Simulation summary

Crystal  Case  Method  Remark  Result
HF-adsorbed a-InGaZnO4 (3.4 HF/nm², initially bare surface)  1.16 nm² supercell  r2SCAN+rVV10  a rebuilt layer, which a real surface needn't reach; one patch of a glass that a learned potential made  pre-modification mean Bader charge of surface Ga that becomes bonded to 1 added F 1.91 e; avg. Bader partial charge, surface Ga carrying 1 added F, after modification 1.99 e; initial mean bond distance to back-bonded O neighbors, intact bonds, for surface Ga that takes up 1 added F 1.878 Å; final mean length of surviving Ga–O back bonds at surface Ga coordinated by 1 added F 1.838 Å
initially bare tetragonal SrTiO3(001), SrO-ended, after replacing 7.4 O per nm² by S  1.21 nm² cell  r2SCAN+rVV10  a rebuilt layer, which a real surface needn't reach  pre-modification mean Bader charge of surface Ti that becomes bonded to 1 added S 2.32 e; avg. Bader partial charge, surface Ti carrying 1 added S, after modification 2.23 e; initial mean bond distance to back-bonded O neighbors, intact bonds, for surface Ti that takes up 1 added S 1.958 Å; final mean length of surviving Ti–O back bonds at surface Ti coordinated by 1 added S 1.951 Å
initially bare (110)-oriented rutile SnO2 after replacement of 0.8 × 10¹⁴ O atoms/cm² with 2 Br per atom removed  1.29 nm² supercell  r2SCAN+rVV10  sensitive to the slab's thickness  pre-modification mean Bader charge of surface Sn that becomes bonded to 1 added Br 2.55 e; avg. Bader partial charge, surface Sn carrying 1 added Br, after modification 2.47 e; initial mean bond distance to back-bonded O neighbors, intact bonds, for surface Sn that takes up 1 added Br 2.081 Å; final mean length of surviving Sn–O back bonds at surface Sn coordinated by 1 added Br 2.073 Å
HCl-adsorbed β-Ga2O3(010) (rearranged, initially clean, 15.3 molecules/nm²)  1.37 nm² supercell  r2SCAN+rVV10  a rebuilt layer, which a real surface needn't reach  pre-modification mean Bader charge of surface Ga that becomes bonded to 1 added Cl 1.97 e; initial mean bond distance to back-bonded O neighbors, intact bonds, for surface Ga that takes up 1 added Cl 1.922 Å
reconstructed (101) surface of α-cristobalite SiO2 with NH2, with 1.2 HF per nm² adsorbed  1.63 nm² supercell  r2SCAN+rVV10  the surface is metastable, as it has a lower form  pre-modification mean Bader charge of surface Si that becomes bonded to 1 added F 3.33 e; avg. Bader partial charge, surface Si carrying 1 added F, after modification 3.37 e; initial mean bond distance to back-bonded O neighbors, intact bonds, for surface Si that takes up 1 added F 1.621 Å; final mean length of surviving Si–O back bonds at surface Si coordinated by 1 added F 1.605 Å
initially clean Ag(111) after adsorption of 6.9 Br atoms per nm²  0.86 nm² supercell  r2SCAN+rVV10  a rebuilt layer, which a real surface needn't reach  pre-modification mean Bader charge of surface Ag that becomes bonded to 2 added Br -0.02 e; avg. Bader partial charge, surface Ag carrying 2 added Br, after modification 0.20 e; mean Ag–Ag back-bond length before modification, for back bonds that stay intact, surface Ag bonded to 2 of the added Br 2.881 Å; mean Ag–Ag back-bond length after modification, intact back bonds of surface Ag bonded to 2 added Br 2.884 Å
initially clean Rh(111) after adsorption of 8.0 F atoms per nm²  0.75 nm² supercell  r2SCAN+rVV10  r2SCAN+rVV10's magnetism here may be an artefact  pre-modification mean Bader charge of surface Rh that becomes bonded to 1 added F -0.05 e; avg. Bader partial charge, surface Rh carrying 1 added F, after modification 0.26 e; mean Rh–Rh back-bond length before modification, for back bonds that stay intact, surface Rh bonded to 1 of the added F 2.668 Å; mean Rh–Rh back-bond length after modification, intact back bonds of surface Rh bonded to 1 added F 2.666 Å
C54-TiSi2(001), restructured from the clean surface, after adsorbing 5.1 Br per nm²  1.57 nm² supercell  r2SCAN+rVV10  a rebuilt layer, which a real surface needn't reach  pre-modification mean Bader charge of surface Ti that becomes bonded to 1 added Br 1.25 e; avg. Bader partial charge, surface Ti carrying 1 added Br, after modification 1.40 e; mean bond length before surface modification of the Ti–Si and Ti–Ti backbonds that stay unbroken (surface Ti that binds 1 of the added Br atoms) 2.634 Å; mean back-bond length after the modification step for surface titanium bearing 1 added Br (intact bonds to silicon and titanium only) 2.755 Å
initially bare 4H-SiC(11-20) after adsorption of 3.7 HF per nm²  1.07 nm² supercell  r2SCAN+rVV10  -  pre-modification mean Bader charge of surface Si that becomes bonded to 1 added F 2.76 e; avg. Bader partial charge, surface Si carrying 1 added F, after modification 3.07 e; initial mean bond distance to back-bonded C neighbors, intact bonds, for surface Si that takes up 1 added F 1.796 Å; final mean length of surviving Si–C back bonds at surface Si coordinated by 1 added F 1.849 Å
GaN(10-10) with one NH2 on each top Ga and one H on each top N, after adsorption of 2.0 HCl per nm²  0.99 nm² supercell  r2SCAN+rVV10  -  pre-modification mean Bader charge of surface N that becomes bonded to 1 added H -1.31 e; avg. Bader partial charge, surface N carrying 1 added H, after modification -1.28 e
initially bare Si(111), with adatoms and rest atoms (2×2), after adsorbing 1.3 I per nm²  1.53 nm² cell  r2SCAN+rVV10  a rebuilt layer, which a real surface needn't reach  pre-modification mean Bader charge of surface Si that becomes bonded to 1 added I 0.11 e; avg. Bader partial charge, surface Si carrying 1 added I, after modification 0.36 e; mean Si–Si back-bond length before modification, for back bonds that stay intact, surface Si bonded to 1 of the added I 2.376 Å; mean Si–Si back-bond length after modification, intact back bonds of surface Si bonded to 1 added I 2.371 Å
initially clean m-ZrO2(001) with 5.6 HF/nm² adsorbed (rearranged structure)  1.07 nm² supercell  r2SCAN+rVV10  a rebuilt layer, which a real surface needn't reach  pre-modification mean Bader charge of surface Zr that becomes bonded to 1 added F 2.60 e; avg. Bader partial charge, surface Zr carrying 1 added F, after modification 2.68 e; initial mean bond distance to back-bonded O neighbors, intact bonds, for surface Zr that takes up 1 added F 2.108 Å; final mean length of surviving Zr–O back bonds at surface Zr coordinated by 1 added F 2.130 Å
Ge(100)-(2×1), with one H on each dimer atom, after adsorbing 18.8 O per nm²  1.28 nm² cell  r2SCAN+rVV10  a rebuilt layer, which a real surface needn't reach  mean Bader charge before the modification, lifted surface Ge bonded to 4 O of the added atoms 0.31 e; mean Bader charge of lifted surface Ge bonded to 4 O from the added atoms, after modification 2.54 e